[r2SCAN+D3(BJ)-ATM] TiRu5Si4 (space group P4/mmm), (101) surface, 5.8 Å film: density of states N(E) averaged over approximately E_F ± 0.2 eV = 0.595 states/eV per atom
[r2SCAN meta-GGA] (001)-oriented ordered Mg0.5Zn0.5SiO3 surface (space group C2/c, no. 15), 9.9 Å thick: surface energy = 1.37 J m⁻²
[GGA-PBEsol] In3Ga3P2As4 (space group Pm, no. 6): V/N = 24.4 Å³/atom
[r2SCAN meta-GGA] Ta3Ag2 (space group I4/mmm), (110) surface, 4.7 Å film: vacuum work function = 4.36 eV
[SCAN+rVV10] ordered Ba0.5Sr0.25Ca0.25O (space group P4/mmm, no. 123): V/N = 18.5 Å³/atom
[TM] Sc2PtPd (space group Fm-3m), neutral Pd-on-Pt antisite, 32-atom cell, from the pure elements: ΔE_f = 0.70 eV
[EAM (force field)] TiW6 (space group R-3, no. 148): lowest zone-center optical phonon frequency (negative if imaginary) = 120.0 cm^-1
[PET-OMAD-S (machine-learned potential)] Si (silicon) (space group P21/m, no. 11), (001) face, H-passivated thin film, t = 15.7 Å: surface formation energy with respect to the bulk and H2 molecules = 0.108 J m⁻²
[r2SCAN meta-GGA] TlO4Br (space group Pnma, no. 62): computed energy band gap = 3.48 eV
[r2SCAN+SOC] (010)-oriented Au2GaTe3 surface (space group Cc, no. 9), 6.6 Å thick: vacuum work function = 5.24 eV
[HISS] Na4H12N8C8O11F (space group Cm, no. 8) (remark: doubtful): computed maximum gap around the Fermi energy = 2.924 eV
[r2SCAN meta-GGA] YCoSb2 (space group P4/nmm, no. 129), neutral vacant yttrium site (VY), 32-atom cell, chemical potentials of the pure elements (remark: doubtful): ΔE_f = 3.80 eV